{"compound": "W3MoSe4S4", "space_group": "P-6m2, hexagonal", "method": "r2SCAN+rVV10", "m_n* parallel to the (001) plane [m_0]": 0.29}
{"compound": "Lu2WO6", "space_group": "P2/c, monoclinic", "method": "r2SCAN", "Pugh's ratio B/G": 2.10, "v_l [km/s]": 5.49, "transverse speed of sound [km/s]": 2.96, "average elastic wave velocity v_m [km/s]": 3.30, "Debye characteristic temperature [K]": 431, "κ_min [W/mK]": 1.2}
{"compound": "Ti6CoIr5", "space_group": "Cmmm, orthorhombic", "method": "r2SCAN", "cell volume per atom [Å³ per atom]": 14.7}
{"compound": "Mg6Pt5Ga", "space_group": "Immm, orthorhombic", "method": "r2SCAN", "imaginary part of the dielectric constant due to interband transitions at 0.5 eV": 90, "imaginary part of the dielectric constant due to interband transitions at 0.75 eV": 51, "imaginary part of the dielectric constant due to interband transitions at 1 eV": 34, "imaginary part of the dielectric constant due to interband transitions at 1.25 eV": 23, "imaginary part of the dielectric constant due to interband transitions at 1.5 eV": 18, "imaginary part of the dielectric constant due to interband transitions at 2 eV": 14}
{"compound": "BiMoS", "space_group": "C2/m, monoclinic", "method": "r2SCAN+rVV10", "bare Drude plasma energy [eV]": 3.43, "minimum unscreened ħω_p over polarizations [eV]": 2.27, "lowest plasmon energy ħω_pl [eV]": 19.48, "solar absorptance at zero transmittance [%]": 53, "T_vis of a 10 nm film [%]": 23, "width of the hyperbolic region [eV]": 0.17}
{"compound": "Rb3BiU3Se8", "space_group": "R-3m", "method": "r2SCAN+rVV10", "EFG tensor eigenvalue V_zz for Rb [×10²¹ V/m²]": -4.41, "rubidium electric field gradient (EFG) asymmetry parameter": 0.61, "Rb NQCC (absolute value) [MHz]": 14.2, "highest Rb NQR frequency [MHz]": 7.55, "EFG tensor eigenvalue V_zz for Bi [×10²¹ V/m²]": -14.3, "bismuth electric field gradient (EFG) asymmetry parameter": 0.00}
{"compound": "HfPd2Ag", "space_group": "P4/mmm, tetragonal", "method": "r2SCAN", "cell volume per atom [Å³ per atom]": 16.9}
{"compound": "Y2CuGa2", "space_group": "P4/mbm, tetragonal", "method": "r2SCAN", "mean Y Bader volume [Å³]": 17.1, "mean Cu Bader volume [Å³]": 22.4, "mean Ga Bader volume [Å³]": 24.0}